DFT results

Crystal & Symmetry & Theory & Remark & Maximum zone-center phonon frequency (no LO-TO splitting) [cm⁻¹] \\
\hline
tantalum molybdenum silicide (Ta$_{2}$MoSi$_{2}$) & P4/mbm & GGA-PBEsol & without LO-TO splitting & 475 \\
intermetallic FeCo$_{4}$Ni$_{8}$ & C2/m & GGA-PBEsol & without LO-TO splitting & 289 \\
CdHg$_{4}$SSe$_{4}$ & I-4m2 & PET-OMat-S (machine-learned potential) & without LO-TO splitting & 213 \\
cesium silver rhodium fluoride (Cs$_{2}$AgRhF$_{6}$) & Fm-3m & GGA-PBEsol & without LO-TO splitting & 477 \\
HfZrAsP & P-6m2 & GGA-PBEsol & without LO-TO splitting & 390 \\
Cs2TaBr2I4 & C2/m & SevenNet-l3i5 (machine-learned potential) & without LO-TO splitting & 183 \\
NaICl$_{2}$ & P6$_{3}$/mmc & GGA-PBEsol & without LO-TO splitting & 291 \\
calcium iridium oxide (CaIrO$_{4}$) & P2$_{1}$/c & GGA-PBEsol & without LO-TO splitting & 754 \\
TlCdCrCl6 & P312 & MACE-MPA-0 (machine-learned potential) & without LO-TO splitting & 302 \\
intermetallic BaScAu & P4/nmm & PET-OMAD-S (machine-learned potential) & without LO-TO splitting & 223 \\
Mn8Co & I4/mmm & r²SCAN & not the ground state; doubtful; without LO-TO splitting & 281 \\
intermetallic CoCuSnBi & P3m1 & SevenNet-l3i5 (machine-learned potential) & without LO-TO splitting & 225 \\
La3Ni2Si3 & Cmcm & GGA-PBEsol & without LO-TO splitting & 403 \\
intermetallic Ni$_{2}$CuAl$_{5}$ & R3m & GGA-PBEsol & without LO-TO splitting & 366 \\
Ag3Cu4 & R-3m & EAM (force field) & without LO-TO splitting & 256 \\
intermetallic CrAu$_{8}$ & I4/mmm & GGA-PBEsol & without LO-TO splitting & 184 \\